Computed values

Fe4NiIn2 (C2/m) | PBEsol | lattice constant a 7.231 Å | lattice constant b 4.176 Å | lattice constant c 6.665 Å | density 9.056 g/cm³ | mean distance to the nearest neighbour 2.464 Å | mean distance from In to its 14 nearest neighbours 2.806 Å
Hf2Zr2C3 (P-1), (001) surface, 16.8 Å film | HSE06 | work function 3.17 eV
Zr2Si (P31m), Al substituting for Si (site 1 of 2), 1 in 9 | r2SCAN+SOC | density of states within about 0.4 eV of the Fermi level 0.806 states/eV per atom
Ca2CdAsSb (Cmc21) | SCAN+rVV10 | formation energy -0.97 eV/atom
fluorite-type cobalt disilicide (Fm-3m), platinum dopant on a silicon site, 1 out of 16 | HSE06 | density of states within about 0.4 eV of the Fermi level 0.262 states/eV per atom
Ti2NbPd8 (P-1), Cu substituting for Pd (site 1 of 4), 1 in 24 | PBEsol | substitution energy 0.65 eV
CaYSe2 (P4/mmm), sodium dopant on a calcium site, 1 out of 8 | PBEsol | density of states within about 0.4 eV of the Fermi level 0.269 states/eV per atom
FePtPdCu (I-4m2), neutral palladium vacancy, 32-atom cell, chemical potentials of the pure elements | r2SCAN+rVV10 | formation energy 2.00 eV
HfTi5Nb2N8 (I4/mmm) | PBEsol | elastic constant C33 676.4 GPa | elastic constant C44 153.3 GPa | Poisson's ratio (Hill average) 0.237
RuCo2Ni2Al5 (Cm) | HSE06 | density of states within about 0.4 eV of the Fermi level 0.174 states/eV per atom | spin polarisation near the Fermi level -0.27 % | largest spin moment on one atom 1.511 μB
Pt4Zn3Ga (C2/m), Tl substituting for Ga, 1 in 4 | r2SCAN | density of states within about 0.4 eV of the Fermi level 0.211 states/eV per atom
Sc5SbSe4 (C2/m), Te substituting for Se (site 1 of 2), 1 in 12 | MACE-MPA-0 (machine-learned potential) | substitution energy 0.89 eV
(11-20) YH2Cl surface (P6/mmm), 3.8 Å thick film | LDA (remark: doubtful: it includes the strain energy of another functional's geometry) | surface energy 0.59 J/m2
(010) CaZr5N6 surface (C2/m), 4.9 Å thick film | r2SCAN+SOC | work function 2.95 eV
ScCr2W3 (Cm) | MS-PBEl | density of states within about 0.4 eV of the Fermi level 0.744 states/eV per atom
InGaSe3 (P2_1/m), 2D sheet, 2L | HSE06+D3(BJ) | electron affinity 4.64 eV
(100) ordered Mg0.4Zn0.6S0.8Se0.2 surface (Imm2), 7.8 Å thick film | HSE06 | mean distance to the nearest neighbour 2.335 Å | distance between the film's outermost nuclei 6.442 Å | shortest distance between two atoms 2.286 Å
Lu4B3C4 (P2/m) | PBEsol | lattice constant a 3.362 Å | lattice constant b 3.442 Å | lattice constant c 11.67 Å
(100) HfAsP surface (P4/nmm), 10.7 Å thick film | PBEsol (remark: doubtful) | density of states within about 0.2 eV of the Fermi level 0.414 states/eV per atom
CaTlSCl (R3m), sheet, 2 layers | optB88-vdW (remark: doubtful) | electron affinity 6.59 eV
Zr2N (P-3m1), neutral zirconium vacancy, N-rich limit, 27-atom supercell | r2SCAN+SOC (remark: doubtful: it includes the strain energy of another functional's geometry) | formation energy 1.70 eV
YSi3 (I4/mmm), ruthenium dopant on an yttrium site (17-fold site), 1 out of 8 | r2SCAN | density of states within about 0.4 eV of the Fermi level 0.334 states/eV per atom
(001) wolframite-type iron tungstate surface, 9.8 Å thick film | HSE06 | theoretical band gap 2.19 eV
Ni3GeSe4 (I-42m), neutral Se interstitial, 32-atom cell | PBEsol (remark: doubtful: the cells may differ in a second way, such as a distortion that only some of them made, so their differences needn't come from the stated change) | density of states within about 0.4 eV of the Fermi level 0.610 states/eV per atom
ordered LiBa0.5Ca0.5P (P-3m1) | r2SCAN | volume 22.1 Å³/atom
(11-20) FrLuS2 surface (R-3m), 7.9 Å thick film | mTASK | ionization energy 4.10 eV
HgZn3Se3Te (P3m1), Bi substituting for Te, 1 in 4 | MACE-MPA-0 (machine-learned potential) | substitution energy 0.93 eV
(100) TlCu3S2 surface (C2/m), 13.3 Å thick film | PBEsol | electron affinity 3.86 eV
Cu3In7 (Im-3m), neutral copper antisite on the indium site (4-fold site), Cu-rich limit, 40-atom supercell | r2SCAN+D3(BJ)-ATM | formation energy 0.58 eV
MoIr, (110)-cut slab, ≈10-Å-thick layer, film plane {100} in the underlying cubic frame, outermost Ir exchanged for Rh | PBEsol | theoretical band gap 0.00 eV
(10-10) BaCu2Si surface (P6_3/mmc), 7.2 Å thick film | HSE06 (remark: doubtful: it includes the strain energy of another functional's geometry) | surface energy 0.91 J/m2
ZnO (I4cm), Ni substituting for Zn, 1 in 16 | OFR2 | net spin moment of the cell 2 μB | largest spin moment on one atom 1.571 μB